DFT results

bare TiN(100), reaction HfCl4 → HfCl3* + Cl* at a full inhibitor layer of aniline (bound by aniline → C6H6N* + ½ H2; 4.5 per nm²), 1.78 nm² cell; rev-vdW-DF2//r²SCAN+rVV10 (remark: not checked against measurements; from a constrained structure, not a true saddle; the inhibitors move aside, over an unknown barrier); ETS relative to the separated reactants: 1.30 eV; transition-state energy relative to the adsorbed state: 1.54 eV; inhibitor-induced shift in transition-state energy (inhibited minus uninhibited surface, each at its best site): 2.97 eV
CHC on Ni/Si-terminated NiSi(111) with 13.0 preadsorbed Si atoms per nm², surface cell area 1.16 nm²; RPBE//rev-vdW-DF2 (remark: the same calculation in rev-vdW-DF2 missed its lab check on clean surfaces); E_f (vs. CH₄(g), H₂(g)): 3.68 eV; ΔE_ads relative to the clean surface (positive = weaker adsorption): 0.04 eV
asymmetric 43° grain boundary in hexagonal close-packed ruthenium with boundary planes (6̄ 4 2 11)/(3 2̄ 1̄ 1̄); r²SCAN + Landauer transport (remark: this method missed its lab check); areal resistance: 0.814 fΩ m²; average reflection probability R for electrons incident from the (6̄ 4 2 11) grain: 59.8 %; average reflection probability R for electrons incident from the (3 2̄ 1̄ 1̄) grain: 54.0 %; G/A (Landauer): 0.6991 ×10¹⁵ S/m²
one Na atom on free-standing monolayer 1T-ZrS2 with one S vacancy in the upper face; HSE06+rVV10 on r²SCAN+rVV10 geometries (remark: the same calculation in r2SCAN+rVV10 missed its lab check; a site away from the opening is lower); E_sheet + E_free atom − E_sheet+atom at the most stable site: 2.27 eV; ΔE at the most stable site, relative to an adatom on the defect-free sheet: 0.18 eV